Calculated properties

monoclinic GeSiCSn (Pm, monoclinic) | DFT-r2SCAN | density of states within about 0.4 eV of the Fermi level: 0.138 states/eV per atom
LaRh3Ga2 (P6/mmm), neutral Ga vacancy, 36-atom cell | DFT-HSE06 | density of states within about 0.4 eV of the Fermi level: 0.397 states/eV per atom